Simulation summary

Formula	Symmetry	Method	Remark	Angle-averaged slow transverse acoustic (STA) wave speed [km/s]	Directionally averaged fast transverse sound velocity [km/s]
monoclinic ZrO2	P21/c	PBEsol (partly with r2SCAN force constants)	the longest shear waves are probably too slow	3.54	4.31